rhombohedral Bi2Se3 (R-3m), no spin by r2SCAN+D4 -> calculated minimum direct band gap 0.69 eV [experiment: Bi2Se3 (rhombohedral, R-3m): band gap 0.3 eV (single crystal)]